* Ba2IrGa [P21/m], (001) surface: r²SCAN work function Φ 1.96 eV
* ThAu2 [P6/mmm], (10-11) surface: PBE work function Φ 3.63 eV
* VW [Cmmm], (010) surface: r2SCAN+rVV10 work function Φ 5.00 eV
* BaCeNi2N2 [Pmn21], (010) surface plane: r²SCAN work function Φ 2.01 eV
* NaHf3Pd5 [P4/nmm], (001) surface: r2SCAN+rVV10 work function Φ 2.28 eV
* SrPtGe [Pnma], (101) surface plane: PBE work function Φ 2.37 eV
* Na2Ca2Ta3O10 [I4/mmm], (001) surface plane: r²SCAN work function Φ 2.14 eV
* LiSrPd4 [Cmmm], (130) surface: LDA work function Φ 3.66 eV
* LaY [P4/nmm], (101) surface plane: PBE work function Φ 3.03 eV
* AcRh2Ge2 [I4/mmm], (103) surface plane: r²SCAN work function Φ 3.71 eV
* CsTh2ZrAs4 [R-3m], (0001) surface plane: r²SCAN work function Φ 0.86 eV
* tungsten tetraboride [P63/mmc], (10-13) surface plane: r²SCAN work function Φ 4.63 eV
* Ba2Pd2Zn [C2/c], (110) surface plane: r²SCAN work function Φ 2.06 eV
* LaPd2Si [Pnma], (201) surface plane: r²SCAN work function Φ 3.56 eV
* elemental lead [Fm-3m], (111) surface plane: PBE work function Φ 3.57 eV [observed: work function = 4.05 eV (single crystal, (111) face, angle-resolved photoemission)]
* L12 HfPt3, (111) surface plane: r²SCAN work function Φ 5.16 eV
* PrAuSi [P63/mmc], (10-12) surface: r²SCAN work function Φ 3.56 eV
* Pd2ZrIn [Fm-3m], (111) surface plane: r²SCAN work function Φ 4.55 eV
* LiPdZn [Cmmm], (130) surface plane: r²SCAN work function Φ 3.39 eV
* Pt5PbP [P4/mmm], (111) surface: r²SCAN work function Φ 4.73 eV
* KRhGe [Pnma], (001) surface plane: r²SCAN work function Φ 2.99 eV
* LaZr2W3Os3 [P-3m1], (0001) surface plane: r²SCAN work function Φ 2.35 eV
* SrLaPt [Cmcm], (010) surface: PBE work function Φ 2.42 eV
* SrPt2Ge2 [I4/mmm], (100) surface plane: PBE work function Φ 3.93 eV
* Th3Si2 [P4/mbm], (100) surface plane: r²SCAN work function Φ 2.92 eV
* rocksalt lanthanum monoantimonide [Fm-3m], (100) surface plane: PBE work function Φ 3.83 eV
* yttrium monohydride [P42/mmc], (111) surface plane: r2SCAN+rVV10 work function Φ 2.89 eV
* Zr2Al5Sn [P4/mmm], (110) surface: r²SCAN work function Φ 4.14 eV
* BaAg2 [P6/mmm], (11-20) surface plane: r²SCAN work function Φ 2.90 eV
* CsCl-type LuIr, (211) surface plane: r²SCAN work function Φ 3.47 eV
* Hf4CS [P63/mmc], (0001) surface: r²SCAN work function Φ 4.95 eV
* B2 LaAg, (110) surface plane: r²SCAN work function Φ 2.84 eV